Simulation summary

Formula & Symmetry & Theory & Result \\
\hline
NpAs₂ & P4/nmm & DFT (r2SCAN) & plasma frequency ωp 4.11 eV; square root of the mean-square Fermi velocity 6.22 ×10⁵ m/s; ρ·λ 21.0 ×10⁻¹⁶ Ω m²; plasma frequency along the direction where it is lowest 0.98 eV; largest principal plasma frequency 4.99 eV; figure of merit ρλ along the optimal transport axis 14.6 ×10⁻¹⁶ Ω m² \\
MnIn₂AlSe₆ & C2/c & r2SCAN+rVV10 & plasma frequency ωp 0.37 eV; square root of the mean-square Fermi velocity 1.39 ×10⁵ m/s; ρ·λ 565 ×10⁻¹⁶ Ω m²; plasma frequency along the direction where it is lowest 0.24 eV; largest principal plasma frequency 0.45 eV; figure of merit ρλ along the optimal transport axis 355 ×10⁻¹⁶ Ω m² \\
Ca₂Pd₅Cu₅ & Pmmm & DFT (r2SCAN) & plasma frequency ωp 4.78 eV; square root of the mean-square Fermi velocity 6.86 ×10⁵ m/s; ρ·λ 15.4 ×10⁻¹⁶ Ω m²; plasma frequency along the direction where it is lowest 4.54 eV; largest principal plasma frequency 5.03 eV; figure of merit ρλ along the optimal transport axis 14.2 ×10⁻¹⁶ Ω m² \\
AgGaAl & C2/m & DFT (r2SCAN) & plasma frequency ωp 6.86 eV; square root of the mean-square Fermi velocity 10.8 ×10⁵ m/s; ρ·λ 12.0 ×10⁻¹⁶ Ω m²; plasma frequency along the direction where it is lowest 5.91 eV; largest principal plasma frequency 7.53 eV; figure of merit ρλ along the optimal transport axis 10.1 ×10⁻¹⁶ Ω m² \\
Rh₃BiH & Pm3̄m & DFT (r2SCAN) & plasma frequency ωp 3.28 eV; square root of the mean-square Fermi velocity 2.95 ×10⁵ m/s; ρ·λ 14.3 ×10⁻¹⁶ Ω m² \\
YMg₂Co & Cmcm & DFT (r2SCAN) & plasma frequency ωp 2.23 eV; square root of the mean-square Fermi velocity 3.20 ×10⁵ m/s; ρ·λ 33.5 ×10⁻¹⁶ Ω m²; plasma frequency along the direction where it is lowest 2.01 eV; largest principal plasma frequency 2.39 eV; figure of merit ρλ along the optimal transport axis 30.4 ×10⁻¹⁶ Ω m² \\
Ag₃In₈Ga & Pm3̄m & DFT (r2SCAN) & plasma frequency ωp 6.33 eV; square root of the mean-square Fermi velocity 10.7 ×10⁵ m/s; ρ·λ 13.8 ×10⁻¹⁶ Ω m² \\
V₁₂CrGe₃ & Pmmm & DFT (r2SCAN) & plasma frequency ωp 2.35 eV; square root of the mean-square Fermi velocity 1.80 ×10⁵ m/s; ρ·λ 17.5 ×10⁻¹⁶ Ω m²; plasma frequency along the direction where it is lowest 2.29 eV; largest principal plasma frequency 2.44 eV; figure of merit ρλ along the optimal transport axis 17.1 ×10⁻¹⁶ Ω m² \\
Ca2Cu4GaSn3 & P-4m2 & DFT (r2SCAN) & plasma frequency ωp 5.84 eV; square root of the mean-square Fermi velocity 8.40 ×10⁵ m/s; ρ·λ 12.4 ×10⁻¹⁶ Ω m²; plasma frequency along the direction where it is lowest 5.39 eV; largest principal plasma frequency 6.05 eV; figure of merit ρλ along the optimal transport axis 11.2 ×10⁻¹⁶ Ω m² \\
full-Heusler Ru₂HfAl & - & DFT (r2SCAN) & plasma frequency ωp 4.77 eV; square root of the mean-square Fermi velocity 3.87 ×10⁵ m/s; ρ·λ 8.83 ×10⁻¹⁶ Ω m² \\
SrPd₂Al & R3̄m & DFT (r2SCAN) & plasma frequency ωp 5.66 eV; square root of the mean-square Fermi velocity 8.24 ×10⁵ m/s; ρ·λ 13.3 ×10⁻¹⁶ Ω m²; plasma frequency along the direction where it is lowest 2.89 eV; largest principal plasma frequency 6.63 eV; figure of merit ρλ along the optimal transport axis 9.94 ×10⁻¹⁶ Ω m² \\
HfZrCo₂Zn & Imm2 & DFT (r2SCAN) & plasma frequency ωp 3.26 eV; square root of the mean-square Fermi velocity 3.46 ×10⁵ m/s; ρ·λ 18.3 ×10⁻¹⁶ Ω m²; plasma frequency along the direction where it is lowest 2.30 eV; largest principal plasma frequency 4.28 eV; figure of merit ρλ along the optimal transport axis 11.9 ×10⁻¹⁶ Ω m² \\
CaAu₂Al & Pnma & DFT (r2SCAN) & plasma frequency ωp 3.88 eV; square root of the mean-square Fermi velocity 6.32 ×10⁵ m/s; ρ·λ 21.8 ×10⁻¹⁶ Ω m²; plasma frequency along the direction where it is lowest 2.91 eV; largest principal plasma frequency 4.87 eV; figure of merit ρλ along the optimal transport axis 14.5 ×10⁻¹⁶ Ω m² \\
LaMg₄Ag₂ & P4₂/mnm & DFT (r2SCAN) & plasma frequency ωp 3.71 eV; square root of the mean-square Fermi velocity 5.23 ×10⁵ m/s; ρ·λ 21.1 ×10⁻¹⁶ Ω m²; plasma frequency along the direction where it is lowest 3.37 eV; largest principal plasma frequency 4.30 eV; figure of merit ρλ along the optimal transport axis 16.0 ×10⁻¹⁶ Ω m² \\
MnAl5 & P6322 & DFT (r2SCAN) & plasma frequency ωp 2.76 eV; square root of the mean-square Fermi velocity 3.28 ×10⁵ m/s; ρ·λ 23.0 ×10⁻¹⁶ Ω m²; plasma frequency along the direction where it is lowest 2.74 eV; largest principal plasma frequency 2.81 eV; figure of merit ρλ along the optimal transport axis 21.9 ×10⁻¹⁶ Ω m² \\
Ba₂SbTeSe₅ & Cmc2₁ & r2SCAN+rVV10 & plasma frequency ωp 3.02 eV; square root of the mean-square Fermi velocity 10.0 ×10⁵ m/s; ρ·λ 54.2 ×10⁻¹⁶ Ω m²; plasma frequency along the direction where it is lowest 0.23 eV; largest principal plasma frequency 5.21 eV; figure of merit ρλ along the optimal transport axis 18.1 ×10⁻¹⁶ Ω m² \\
SrPd₄CuSn₂ & R3̄m & DFT (r2SCAN) & plasma frequency ωp 5.50 eV; square root of the mean-square Fermi velocity 7.01 ×10⁵ m/s; ρ·λ 12.2 ×10⁻¹⁶ Ω m²; plasma frequency along the direction where it is lowest 3.59 eV; largest principal plasma frequency 6.25 eV; figure of merit ρλ along the optimal transport axis 9.61 ×10⁻¹⁶ Ω m² \\
FePd₄Zn & P4/mmm & DFT (r2SCAN) & plasma frequency ωp 5.56 eV; square root of the mean-square Fermi velocity 6.69 ×10⁵ m/s; ρ·λ 11.4 ×10⁻¹⁶ Ω m²; plasma frequency along the direction where it is lowest 4.82 eV; largest principal plasma frequency 5.90 eV; figure of merit ρλ along the optimal transport axis 10.2 ×10⁻¹⁶ Ω m² \\
SrRuAgP & P4/nmm & DFT (r2SCAN) & plasma frequency ωp 3.69 eV; square root of the mean-square Fermi velocity 4.76 ×10⁵ m/s; ρ·λ 20.1 ×10⁻¹⁶ Ω m²; plasma frequency along the direction where it is lowest 2.38 eV; largest principal plasma frequency 4.20 eV; figure of merit ρλ along the optimal transport axis 17.1 ×10⁻¹⁶ Ω m² \\
ScZr3Rh4 & Pmmm & DFT (r2SCAN) & plasma frequency ωp 5.61 eV; square root of the mean-square Fermi velocity 5.09 ×10⁵ m/s; ρ·λ 8.54 ×10⁻¹⁶ Ω m²; plasma frequency along the direction where it is lowest 4.90 eV; largest principal plasma frequency 6.33 eV; figure of merit ρλ along the optimal transport axis 7.00 ×10⁻¹⁶ Ω m² \\
Sc2Ni3CuSi4 & P-4m2 & DFT (r2SCAN) & plasma frequency ωp 5.23 eV; square root of the mean-square Fermi velocity 6.11 ×10⁵ m/s; ρ·λ 11.2 ×10⁻¹⁶ Ω m²; plasma frequency along the direction where it is lowest 4.59 eV; largest principal plasma frequency 5.52 eV; figure of merit ρλ along the optimal transport axis 10.1 ×10⁻¹⁶ Ω m² \\
Pr₅Ga₃ & P4/ncc & DFT (r2SCAN) & plasma frequency ωp 1.51 eV; square root of the mean-square Fermi velocity 1.86 ×10⁵ m/s; ρ·λ 43.9 ×10⁻¹⁶ Ω m²; plasma frequency along the direction where it is lowest 1.33 eV; largest principal plasma frequency 1.59 eV; figure of merit ρλ along the optimal transport axis 39.7 ×10⁻¹⁶ Ω m² \\
TiTa₂O₆ & C2/m & r2SCAN+U & plasma frequency ωp 1.43 eV; square root of the mean-square Fermi velocity 1.92 ×10⁵ m/s; ρ·λ 51.9 ×10⁻¹⁶ Ω m²; plasma frequency along the direction where it is lowest 0.90 eV; largest principal plasma frequency 2.03 eV; figure of merit ρλ along the optimal transport axis 29.9 ×10⁻¹⁶ Ω m² \\
CrCoNi₃ & P2₁/m & DFT (r2SCAN) & plasma frequency ωp 2.85 eV; square root of the mean-square Fermi velocity 1.91 ×10⁵ m/s; ρ·λ 14.3 ×10⁻¹⁶ Ω m²; plasma frequency along the direction where it is lowest 2.43 eV; largest principal plasma frequency 3.06 eV; figure of merit ρλ along the optimal transport axis 11.9 ×10⁻¹⁶ Ω m² \\
Sc₂Pd₃Ga & P3̄m1 & DFT (r2SCAN) & plasma frequency ωp 4.26 eV; square root of the mean-square Fermi velocity 4.55 ×10⁵ m/s; ρ·λ 13.2 ×10⁻¹⁶ Ω m²; plasma frequency along the direction where it is lowest 4.12 eV; largest principal plasma frequency 4.55 eV; figure of merit ρλ along the optimal transport axis 11.9 ×10⁻¹⁶ Ω m² \\
SrNi₂GeAs & I4mm & DFT (r2SCAN) & plasma frequency ωp 4.57 eV; square root of the mean-square Fermi velocity 4.76 ×10⁵ m/s; ρ·λ 11.9 ×10⁻¹⁶ Ω m²; plasma frequency along the direction where it is lowest 4.52 eV; largest principal plasma frequency 4.59 eV; figure of merit ρλ along the optimal transport axis 10.8 ×10⁻¹⁶ Ω m² \\
PdCu₄Ag & Cmmm & DFT (r2SCAN) & plasma frequency ωp 6.94 eV; square root of the mean-square Fermi velocity 9.37 ×10⁵ m/s; ρ·λ 9.92 ×10⁻¹⁶ Ω m²; plasma frequency along the direction where it is lowest 6.65 eV; largest principal plasma frequency 7.15 eV; figure of merit ρλ along the optimal transport axis 9.30 ×10⁻¹⁶ Ω m² \\
Hf₂ZrNiRh₂Al₃ & Amm2 & DFT (r2SCAN) & plasma frequency ωp 3.45 eV; square root of the mean-square Fermi velocity 3.80 ×10⁵ m/s; ρ·λ 18.0 ×10⁻¹⁶ Ω m²; plasma frequency along the direction where it is lowest 1.98 eV; largest principal plasma frequency 5.27 eV; figure of merit ρλ along the optimal transport axis 8.10 ×10⁻¹⁶ Ω m² \\
Ni₄Sn₃Sb₉ & Cm & DFT (r2SCAN) & plasma frequency ωp 2.38 eV; square root of the mean-square Fermi velocity 4.06 ×10⁵ m/s; ρ·λ 38.4 ×10⁻¹⁶ Ω m²; plasma frequency along the direction where it is lowest 1.96 eV; largest principal plasma frequency 2.66 eV; figure of merit ρλ along the optimal transport axis 31.4 ×10⁻¹⁶ Ω m² \\
Sc₂Cu₂Ga₃ & Cmcm & DFT (r2SCAN) & plasma frequency ωp 3.18 eV; square root of the mean-square Fermi velocity 3.64 ×10⁵ m/s; ρ·λ 19.6 ×10⁻¹⁶ Ω m²; plasma frequency along the direction where it is lowest 2.78 eV; largest principal plasma frequency 3.72 eV; figure of merit ρλ along the optimal transport axis 15.0 ×10⁻¹⁶ Ω m² \\
Zr₂Rh₃Ir₃ & Pmmm & DFT (r2SCAN) & plasma frequency ωp 5.79 eV; square root of the mean-square Fermi velocity 5.40 ×10⁵ m/s; ρ·λ 8.61 ×10⁻¹⁶ Ω m²; plasma frequency along the direction where it is lowest 5.68 eV; largest principal plasma frequency 5.91 eV; figure of merit ρλ along the optimal transport axis 8.36 ×10⁻¹⁶ Ω m² \\
Ba3Pd4Si4 & Immm & DFT (r2SCAN) & plasma frequency ωp 3.36 eV; square root of the mean-square Fermi velocity 4.35 ×10⁵ m/s; ρ·λ 20.2 ×10⁻¹⁶ Ω m²; plasma frequency along the direction where it is lowest 2.47 eV; largest principal plasma frequency 4.07 eV; figure of merit ρλ along the optimal transport axis 14.1 ×10⁻¹⁶ Ω m² \\